{"formula": "bare Ir(111)", "case": "ordered monolayer of the phosphonic acid C12H27O3P (R-PO(OH)2 → RPO3H* + ½ H2, R = dodecyl), 5.24 molecules per nm², 1 per cell", "xc": "r2SCAN+rVV10 on rev-vdW-DF2 geometries", "remark": "this kind of calculation missed its lab check; such changes were mostly too negative", "change in work function on coating [eV]": -2.76}